DFT results

compound  case  functional  Einstein wavenumber ν̃_E in the stiffest direction with the remaining atoms held fixed [cm⁻¹]  middle principal Einstein frequency of the atom with the rest of the lattice held fixed [cm⁻¹]  lowest vibrational wavenumber from the single-atom partial Hessian (all other atoms frozen) [cm⁻¹]
4H-SiC  v_C–Si_C pair, 4H polytype, charge +1, C1 symmetry, atom: the defect's Si, with 4 Si as neighbours  DFT-r2SCAN  516  500  458